Calculated properties

Q: What does DLPNO-CCSD(T)/CBS//B3LYP-D4 plus ωB97M-V/SMD solvation give for the aqueous SiH2F-SiH3 + H3O⁺ reaction (acid hydrolysis of the Si–Si bond in a cluster model of silicon) (3 further explicit waters, etchant at 1 mol/L, an alternative to the lowest path found, direct path with no adduct) (remark: this method missed its lab check; probably too high, as the hydronium must stay beside the bond)?
A: The ΔG‡ at 25 °C (maximum rise in G from the reactants or any prior minimum) is 171.3 kJ mol⁻¹.

Task: estimate the ωB97M-V/SMD//B3LYP-D4 result for H2F3⁻-mediated Si–N bond breaking in the SiF3-NHSiH3 cluster model of silicon nitride in water (3 further explicit waters, etchant at 1 mol/L, a second alternative to the lowest path found, associative path) (remark: this method missed its lab check; rough, as a constrained structure stands in for a saddle; ωB97M-V's Si-N barriers are far below those from measured etch rates).
Answer: ΔG‡ at 25 °C (maximum rise in G from the reactants or any prior minimum) 38.6 kJ mol⁻¹

Q: What does r2SCAN-D4/SMD//B3LYP-D4 give for the aqueous cleavage of the Si-O bond of Si(CH3)(OH)2-OSiH3 (a cluster model of a low-k organosilicate) by water (helped by acetic acid) (3 further explicit waters, etchant at 1 mol/L, associative path) (remark: this method missed its lab check)?
A: The ΔG‡ at 25 °C (maximum rise in G from the reactants or any prior minimum) is 79.6 kJ mol⁻¹ and the common logarithm of the transition-state theory (TST) rate per bond per second in 1 molar etchant at 25 °C is -1.2.

Task: estimate the r2SCAN-D4/SMD//B3LYP-D4 result for Sc–O bond cleavage in Sc(OH)2(H2O)-OSc(OH)2(H2O) (a cluster model of Sc2O3) by F⁻ in aqueous solution (3 further explicit waters, etchant at 1 mol/L, a path on which the metal first binds the new group) (remark: this method missed its lab check; the metal has fewer neighbors than in many solids, so may react far more easily than its film; the metal may hold too few waters; ωB97M-V's barriers on metals are below measured ones; forms with a further bridge, which can be much lower, were left out).
Answer: ΔG‡ at 25 °C (maximum rise in G from the reactants or any prior minimum) 26.4 kJ mol⁻¹ and common logarithm of the transition-state theory (TST) rate per bond per second in 1 molar etchant at 25 °C 8.2

Q: What does PBE0-D3(BJ)/SMD//B3LYP-D4 give for aqueous-phase oxidation of the Ge-Ge bond of Ge(GeH3)2(OH)-GeH3 (Ge cluster model) by H2O2 + NH3 (3 further explicit waters, etchant at 1 mol/L, its parts already together, multistep oxidation) (remark: this method missed its lab check; ωB97M-V's barriers for Ge and SiGe are far above those from measured etch rates)?
A: The ΔG‡ at 25 °C (maximum rise in G from the reactants or any prior minimum) is 95.0 kJ mol⁻¹ and the log10 k (Eyring, per bond, k in s⁻¹, 25 °C, 1 M preassociated etchant) is -3.8.

Q: What does r2SCAN-D4/SMD//B3LYP-D4 give for the Ge-Ge bond-breaking step in germanium etching by aqueous F⁻ (cluster model GeH2(GeH3)-GeH3) (1 further explicit water, etchant at 1 mol/L, direct path with no adduct) (remark: this method missed its lab check; with so few waters the barrier may be far off; ωB97M-V's barriers for Ge and SiGe are far above those from measured etch rates)?
A: The ΔG‡ at 25 °C (maximum rise in G from the reactants or any prior minimum) is 109.6 kJ mol⁻¹ and the common logarithm of the transition-state theory (TST) rate per bond per second in 1 molar etchant at 25 °C is -6.4.

Q: What does r2SCAN-D4/SMD//B3LYP-D4 give for Hf-O bond cleavage in the Hf(OH)3-OZr(OH)3 cluster model of doped or mixed HfO2 by H3PO4 in aqueous solution (3 further explicit waters, etchant at 1 mol/L, a path on which the metal first binds the new group) (remark: this method missed its lab check; the metal has fewer neighbors than in many solids, so may react far more easily than its film; the metal may hold too few waters; ωB97M-V's barriers on metals are below measured ones; forms with a further bridge, which can be much lower, were left out)?
A: The overall free-energy barrier ΔG‡ (25 °C, largest climb from the reactants or any earlier minimum, even an off-pathway one) is 55.0 kJ mol⁻¹ and the common logarithm of the transition-state theory (TST) rate per bond per second in 1 molar etchant at 25 °C is 3.2.

Task: estimate the LC-ωPBE-D3(BJ)/SMD//B3LYP-D4 result for Si–O bond cleavage in SiF3-OSi(OH)3 (SiO2 cluster model) by acetic acid in aqueous solution (3 further explicit waters, etchant at 1 mol/L, associative path) (remark: this method missed its lab check).
Answer: ΔG‡ at 25 °C (maximum rise in G from the reactants or any prior minimum) 49.9 kJ mol⁻¹ and common logarithm of the transition-state theory (TST) rate per bond per second in 1 molar etchant at 25 °C 4.0

Task: estimate the DLPNO-CCSD(T)/CBS//B3LYP-D4 plus ωB97M-V/SMD solvation result for the wet-etch step in which aqueous HF2⁻ breaks the Ge-Si bond of the SiGe cluster model GeH2(SiH3)-SiH3 (1 further explicit water, etchant at 1 mol/L, direct path with no adduct) (remark: this method missed its lab check; with so few waters the barrier may be far off; ωB97M-V's barriers for Ge and SiGe are far above those from measured etch rates).
Answer: ΔG‡ at 25 °C (maximum rise in G from the reactants or any prior minimum) 172.3 kJ mol⁻¹ and common logarithm of the transition-state theory (TST) rate per bond per second in 1 molar etchant at 25 °C -17.4

Q: What does LC-ωPBE-D3(BJ)/SMD//B3LYP-D4 give for the aqueous oxidation of the Ge-Ge bond of GeH(GeH3)(OH)-GeH3 (a cluster model of germanium) by H2O2 (3 further explicit waters, etchant at 1 mol/L, an alternative to the lowest path found, one-step oxidation) (remark: this method missed its lab check; ωB97M-V's barriers for Ge and SiGe are far above those from measured etch rates)?
A: The ΔG‡ at 25 °C (maximum rise in G from the reactants or any prior minimum) is 172.2 kJ mol⁻¹.

Q: What does ωB97M-V/SMD//B3LYP-D4 give for the wet-etch step in which aqueous OH⁻ breaks the Si-O bond of the SiO2 cluster model SiF3-OSiH3 (no further explicit waters, etchant at 1 mol/L, associative path) (remark: this method missed its lab check; with so few waters the barrier may be far off)?
A: The ΔG‡ at 25 °C (maximum rise in G from the reactants or any prior minimum) is 92.7 kJ mol⁻¹ and the common logarithm of the transition-state theory (TST) rate per bond per second in 1 molar etchant at 25 °C is -3.5.

Task: estimate the r2SCAN-D4/SMD//B3LYP-D4 result for the cleavage of the Hf–O bond by HF in water for the Hf(OH)3-OHf(OH)3 cluster model of HfO2 (6 further explicit waters, etchant at 1 mol/L, a path on which the metal first binds the new group) (remark: this method missed its lab check; the metal has fewer neighbors than in many solids, so may react far more easily than its film; the metal may hold too few waters; ωB97M-V's barriers on metals are below measured ones; forms with a further bridge, which can be much lower, were left out).
Answer: ΔG‡ at 25 °C (maximum rise in G from the reactants or any prior minimum) 52.1 kJ mol⁻¹ and common logarithm of the transition-state theory (TST) rate per bond per second in 1 molar etchant at 25 °C 3.7

Q: What does ωB97M-V/C-PCM//B3LYP-D4 give for acid hydrolysis of the Al–Sb bond in the AlSb cluster model Al(OH)2(H2O)-SbH2 by aqueous H3O⁺ (3 further explicit waters, etchant at 1 mol/L, hydrolysis) (remark: this method missed its lab check; the metal has fewer neighbors than in many solids, so may react far more easily than its film; the metal may hold too few waters; ωB97M-V's barriers on metals are below measured ones)?
A: The ΔG‡ at 25 °C (maximum rise in G from the reactants or any prior minimum) is 29.1 kJ mol⁻¹ and the common logarithm of the transition-state theory (TST) rate per bond per second in 1 molar etchant at 25 °C is 7.7.

Task: estimate the r2SCAN-D4/SMD//B3LYP-D4 result for the Si–C cleavage reaction Si(OSiH3)(OH)2–CH3 + H2O in aqueous solution (ethylenediamine-assisted, cluster model of low-k OSG) (3 further explicit waters, etchant at 1 mol/L, associative path) (remark: this method missed its lab check).
Answer: ΔG‡ at 25 °C (maximum rise in G from the reactants or any prior minimum) 140.4 kJ mol⁻¹ and common logarithm of the transition-state theory (TST) rate per bond per second in 1 molar etchant at 25 °C -11.8

Q: What does ωB97M-V/SMD//B3LYP-D4 give for Ge–O bond cleavage in Ge(OH)3-OSiH3 (a cluster model of SiGe oxide) by HF in aqueous solution (1 further explicit water, etchant at 1 mol/L, associative path) (remark: this method missed its lab check)?
A: The ΔG‡ at 25 °C (maximum rise in G from the reactants or any prior minimum) is 45.0 kJ mol⁻¹, the common logarithm of the transition-state theory (TST) rate per bond per second in 1 molar etchant at 25 °C is 4.9 and the log k2 (Eyring, per bond, k2 in M⁻¹ s⁻¹, 25 °C, infinite dilution) is 4.9.

Task: estimate the LC-ωPBE-D3(BJ)/SMD//B3LYP-D4 result for the aqueous cleavage of the Hf-O bond of Hf(OSiH3)2(OH)-OSiH3 (a cluster model of a silicate of Hf) by H3PO4 (3 further explicit waters, etchant at 1 mol/L, an alternative to the lowest path found, a path on which the metal first binds the new group) (remark: this method missed its lab check; rough, as a constrained structure stands in for a saddle; the metal has fewer neighbors than in many solids, so may react far more easily than its film; the metal may hold too few waters; ωB97M-V's barriers on metals are below measured ones; forms with a further bridge, which can be much lower, were left out).
Answer: ΔG‡ at 25 °C (maximum rise in G from the reactants or any prior minimum) 59.2 kJ mol⁻¹

Q: What does ωB97M-V/SMD//B3LYP-D4 give for Al–N bond cleavage in AlCl2(H2O)-NHAl(OH)2(H2O) (a cluster model of AlN) by F⁻ in aqueous solution (3 further explicit waters, etchant at 1 mol/L, a path on which the metal first binds the new group) (remark: this method missed its lab check; the metal has fewer neighbors than in many solids, so may react far more easily than its film; the metal may hold too few waters; ωB97M-V's barriers on metals are below measured ones; forms with a further bridge, which can be much lower, were left out)?
A: The ΔG‡ at 25 °C (maximum rise in G from the reactants or any prior minimum) is 58.0 kJ mol⁻¹ and the common logarithm of the transition-state theory (TST) rate per bond per second in 1 molar etchant at 25 °C is 2.6.

Q: What does PBE0-D3(BJ)/SMD//B3LYP-D4 give for the aqueous cleavage of the Si-N bond of Si(OH)3-N(SiH3)2 (a cluster model of silicon nitride) by H3PO4 with H3O⁺ (3 further explicit waters, etchant at 1 mol/L, its parts already together, associative path) (remark: this method missed its lab check; ωB97M-V's Si-N barriers are far below those from measured etch rates)?
A: The ΔG‡ at 25 °C (maximum rise in G from the reactants or any prior minimum) is 62.9 kJ mol⁻¹ and the log10 k (Eyring, per bond, k in s⁻¹, 25 °C, 1 M preassociated etchant) is 1.8.

Q: What does ωB97M-V/C-PCM//B3LYP-D4 give for the aqueous cleavage of the Si-Ge bond of Si(GeH3)2(OH)-GeH3 (a cluster model of SiGe) by water (helped by NH3) (3 further explicit waters, etchant at 1 mol/L, an alternative to the lowest path found, associative path) (remark: this method missed its lab check; ωB97M-V's barriers for Ge and SiGe are far above those from measured etch rates)?
A: The ΔG‡ at 25 °C (maximum rise in G from the reactants or any prior minimum) is 59.7 kJ mol⁻¹.

Task: estimate the r2SCAN-D4/SMD//B3LYP-D4 result for the aqueous oxidation of the Si-B bond of SiH2(OH)-BH3⁻ (a cluster model of boron-doped silicon) by H2O2 with NH3 (3 further explicit waters, etchant at 1 mol/L, its parts already together, one-step oxidation) (remark: this method missed its lab check).
Answer: ΔG‡ at 25 °C (maximum rise in G from the reactants or any prior minimum) 62.2 kJ mol⁻¹ and log10 k (Eyring, per bond, k in s⁻¹, 25 °C, 1 M preassociated etchant) 1.9

Task: estimate the DLPNO-CCSD(T)/CBS//B3LYP-D4 plus ωB97M-V/SMD solvation result for the aqueous reaction SiF3-N(SiH3)2 + F⁻ (Si–N cleavage, SiN_x cluster model) (1 further explicit water, etchant at 1 mol/L, associative path) (remark: this method missed its lab check; with so few waters the barrier may be far off; ωB97M-V's Si-N barriers are far below those from measured etch rates).
Answer: ΔG‡ at 25 °C (maximum rise in G from the reactants or any prior minimum) 81.5 kJ mol⁻¹ and common logarithm of the transition-state theory (TST) rate per bond per second in 1 molar etchant at 25 °C -1.5

Q: What does r2SCAN-D4/SMD//B3LYP-D4 give for the aqueous cleavage of the Si-N bond of Si(SiH3)3-NHSiH3 (a cluster model of silicon-rich nitride) by acid hydrolysis with H3O⁺ (3 further explicit waters, etchant at 1 mol/L, associative path) (remark: this method missed its lab check; rough, as its top isn't a saddle; ωB97M-V's Si-N barriers are far below those from measured etch rates)?
A: The ΔG‡ at 25 °C (maximum rise in G from the reactants or any prior minimum) is 51.5 kJ mol⁻¹ and the common logarithm of the transition-state theory (TST) rate per bond per second in 1 molar etchant at 25 °C is 3.8.

Q: What does ωB97M-V/SMD//B3LYP-D4 give for the Si–Si bond-breaking reaction of HF2⁻ with SiH3-SiH3, a cluster model for silicon, in water (1 further explicit water, etchant at 1 mol/L, associative path) (remark: this method missed its lab check; with so few waters the barrier may be far off)?
A: The ΔG‡ at 25 °C (maximum rise in G from the reactants or any prior minimum) is 95.1 kJ mol⁻¹, the common logarithm of the transition-state theory (TST) rate per bond per second in 1 molar etchant at 25 °C is -3.9 and the log k2 (Eyring, per bond, k2 in M⁻¹ s⁻¹, 25 °C, infinite dilution) is -3.9.

Q: What does ωB97M-V/SMD//B3LYP-D4 give for the cleavage of the W–O bond by HF in water for the WO2(OH)-OWO2OH cluster model of WO3 (1 further explicit water, etchant at 1 mol/L, a path on which the metal first binds the new group) (remark: this method missed its lab check; the vibrations don't confirm a saddle; the metal has fewer neighbors than in many solids, so may react far more easily than its film; the metal may hold too few waters; ωB97M-V's barriers on metals are below measured ones; forms with a further bridge, which can be much lower, were left out)?
A: The ΔG‡ at 25 °C (maximum rise in G from the reactants or any prior minimum) is 50.0 kJ mol⁻¹ and the common logarithm of the transition-state theory (TST) rate per bond per second in 1 molar etchant at 25 °C is 4.0.